First-principles data

When C on B's site next to a vacancy of N in h-BN (P63/mmc) (at the measured lattice, charge +1, spin 1/2, about C2v symmetry, nucleus: B with 3 N at 1.44 to 1.50 Å, 2.45 Å from the atom with the most spin, mean of 2 alike) is calculated with HSE06 (remark: in a test radical the isotropic part was over 25% off the all-electron value), the a<sub>iso</sub>(¹¹B) is 6.66 MHz and the ¹¹B anisotropic hyperfine constant b (A∥ = a + 2b) is 1.75 MHz. When a Br atom (bonded to Al of the surface; accepting an H bond from O) of reacted HBr (split into Br (on Al) and H (on O)) on hydroxyl-covered α-Al<sub>2</sub>O<sub>3</sub>(0001) bearing 5.1 bridging and 5.1 terminal OH per nm² (coverage 0.73 per nm²) is calculated with HSE06 ΔSCF on r2SCAN+rVV10 geometries (remark: not checked against measurements; other products may be lower), the ΔBE(Br 3d5/2) vs. Br bonded to H in HBr(g) is -2.69 eV. We ran r2SCAN on Os solute in Ni<sub>2</sub>Al<sub>3</sub> (P-3m1, no. 164) (rich limits set by the pure elements or spontaneous vacancies, ignoring other compounds) (remark: this method missed its lab check) and found that its Ni-rich equilibrium activation enthalpy of diffusion via V_Ni, with its most stable site as the zero of energy is 4.88 eV and its activation energy for Ni-vacancy-mediated diffusion at equilibrium under Al-rich conditions, referenced to the most stable site is 3.29 eV. When an O atom (neighbours Ga at 1.83 Å (which has 4 O), Ga at 1.84 Å (4 O), Zn at 1.97 Å (4 O)) in amorphous Ga-Zn oxide (Ga:Zn = 1:2) (defect-free, quenched sample 2, 1 eV broadening, energy scale calibrated to ZnO's measured peak) is calculated with LAK with a full core hole on r2SCAN geometries (remark: such values missed their lab check; a learned potential made the glass), the O K-edge absorption onset at a cross section of 0.25 Mb is 532.70 eV, the O K-edge absorption centroid position in the 528–548 eV window is 538.91 eV, the energy of the 1st of 4 peaks in the oxygen K-edge X-ray absorption spectrum is 535.5 eV, the energy of the 2nd of 4 maxima in the oxygen K-edge X-ray absorption spectrum is 537.1 eV, the position of the 3rd of 4 oxygen K-edge X-ray absorption peaks is 541.2 eV and the oxygen K-edge absorption peak energy (4th of 4 peaks) is 544.8 eV.